crystal	symmetry	theory	result
La-Ac-Hg compound La2AcHg	P4/mmm	r2SCAN	dNN(La–Hg) 3.37 Å; dNN(La–Ac) 3.80 Å
Sc5SiSe5	C2/m	r2SCAN	dNN(Sc–Se) 2.66 Å; dNN(Sc–Si) 2.66 Å
trirutile VTa2O6	-	r²SCAN+U	dNN(Ta–O) 1.97 Å; dNN(V–O) 2.11 Å
K3Dy2YTe6 (potassium dysprosium yttrium telluride)	C2/m	r²SCAN+rVV10	dNN(Dy–Te) 3.09 Å; dNN(Y–Te) 3.09 Å; dNN(K–Te) 3.47 Å
Sb2Se3	C2/m	r²SCAN+rVV10	dNN(Sb–Se) 2.63 Å
BaMo2O16P4	P2_1/c	r²SCAN+U	dNN(P–O) 1.47 Å; dNN(Mo–O) 1.66 Å; dNN(Ba–O) 2.62 Å
Sr3Au8Ge3 (strontium gold germanide)	Pnnm	r2SCAN	dNN(Au–Ge) 2.56 Å; dNN(Sr–Au) 3.13 Å
Eu3NbO6 (europium niobium oxide)	P2_1/c	r2SCAN	dNN(Nb–O) 1.99 Å; dNN(Eu–O) 2.35 Å
TlLaGeSe4	Pbca	r²SCAN+rVV10	dNN(Ge–Se) 2.34 Å; dNN(La–Se) 3.08 Å; dNN(Tl–Se) 3.24 Å
defect chalcopyrite Ga2ZnS4	I-4	r2SCAN	dNN(Ga–S) 2.28 Å; dNN(Zn–S) 2.34 Å
spinel Sc2MgS4	-	r2SCAN	dNN(Mg–S) 2.45 Å; dNN(Sc–S) 2.59 Å
Zn3Ba2As2O2	I4/mmm	r2SCAN	dNN(Zn–O) 2.08 Å; dNN(Zn–As) 2.56 Å; dNN(Ba–O) 2.73 Å
RuNbO4 (ruthenium niobium oxide)	I4_1md	r2SCAN	dNN(Nb–O) 1.93 Å; dNN(Ru–O) 1.95 Å
AgDy3GeS7	P6_3	r2SCAN	dNN(Ge–S) 2.19 Å; dNN(Ag–S) 2.42 Å; dNN(Dy–S) 2.77 Å
TiPtSi	Pnma	r2SCAN	dNN(Pt–Si) 2.39 Å; dNN(Ti–Si) 2.63 Å
Gd2V2O7 (gadolinium vanadium oxide)	Fd-3m	r²SCAN+U	dNN(V–O) 1.95 Å; dNN(Gd–O) 2.18 Å
MnRh2O4	Fd-3m	r²SCAN+U	dNN(Rh–O) 2.05 Å; dNN(Mn–O) 2.06 Å
TaPNCl7	P2_1/c	r²SCAN+rVV10	dNN(P–N) 1.55 Å; dNN(Ta–N) 1.86 Å; dNN(P–Cl) 1.97 Å; dNN(Ta–Cl) 2.30 Å
Gd-Ir compound GdIr2	Fd-3m	r2SCAN	shortest Ir–Ir distance 2.67 Å; dNN(Gd–Ir) 3.14 Å
CaAu2O4 (calcium gold oxide)	I4_1/a	r2SCAN	dNN(Au–O) 2.01 Å; dNN(Ca–O) 2.46 Å
PdSnS4	C2/m	r²SCAN+rVV10	dNN(Pd–S) 2.40 Å; dNN(Sn–S) 2.55 Å
ScTeSe	Cmcm	r²SCAN+rVV10	dNN(Sc–Se) 2.71 Å; shortest Te–Te distance 2.90 Å
ScPu2Br6 (scandium plutonium bromide)	C2/m	r²SCAN+rVV10	dNN(Sc–Br) 2.72 Å; dNN(Pu–Br) 2.96 Å
InAlN2	Pna21	r2SCAN	dNN(Al–N) 1.88 Å; dNN(In–N) 2.15 Å